We ran HSE06 hybrid DFT on interstitial N in BN in F-43m (net spin 2 μB at charge +1 and 1 μB at charge 0) and found that its mass-weighted lattice relaxation ΔQ between the +1 and 0 charge states is 0.66 amu^½ Å and its maximum ionic displacement between the +1 and 0 charge states is 0.07 Å.
We ran ωB97X-D3(BJ) on gaseous Cu(hfac)2⁻ (singlet, anion of: bis(hexafluoroacetylacetonato)copper) and found that its Hirshfeld atomic charge of Cu is 0.38 e and its Hirshfeld charge on each hexafluoroacetylacetonato ligand is -0.69 e.